{"formula": "Cu2GeHgS4", "sg": "P1", "xc": "r2SCAN meta-GGA", "formation energy [eV/atom]": -0.3}
{"formula": "AuCa2In4Li", "sg": "Amm2", "xc": "r2SCAN meta-GGA", "formation energy [eV/atom]": -0.5}
{"formula": "Li3N", "sg": "Cmcm", "xc": "HSE06 hybrid DFT", "formation energy [eV/atom]": -0.4, "experimental value": "Li3N (P6/mmm): formation enthalpy -0.425 eV/atom"}
{"formula": "AlCu2Nb", "sg": "P63/mmc", "xc": "HSE06 hybrid DFT", "remark": "doubtful: it includes the strain energy of another functional's geometry", "formation energy [eV/atom]": -0.1}
{"formula": "AlCa4GaIr2Rh2", "sg": "C2", "xc": "GGA-PBEsol", "formation energy [eV/atom]": -0.6}
{"formula": "ScInS2", "sg": "P63/mmc", "xc": "PET-OMAD-S (machine-learned potential)", "formation energy [eV/atom]": -1.4}
{"formula": "AgK2LiO4Pb", "sg": "Cm", "xc": "GGA-PBEsol", "formation energy [eV/atom]": -1.1}
{"formula": "BaSn", "sg": "P63/mmc", "xc": "r2SCAN meta-GGA", "formation energy [eV/atom]": -0.6}